Computed values

| compound | symmetry | system | theory | result |
|---|---|---|---|---|
| VCu3Te3Se | R3m | - | r2SCAN | magnetic moment 0.00 μB per atom |
| chalcopyrite cadmium germanium arsenide | - | (110)-oriented surface | r2SCAN+rVV10 | ionization energy 5.25 eV |
| MnHf2Si2 | C2/m | - | r2SCAN | magnetic moment 0.00 μB per atom |
| PtGeSe | Pca2_1 | - | r2SCAN | formation energy -0.62 eV per atom |